Computed values

| compound | space group | theory | mass per unit volume [g/cm^3] | average nearest-neighbor distance [angstrom] | a-axis lattice constant [angstrom] | unit-cell edge length c [angstrom] | ⟨d⟩ from the Zr site to its 5 NNs [angstrom] | experiment |
|---|---|---|---|---|---|---|---|---|
| tetragonal PbZrO3 (lead zirconate) | P4mm | DFT-PBEsol | 7.977 | 2.134 | 4.117 | 4.254 | 2.063 | PbZrO3 (Pbam): density 8.3 g/cm³ |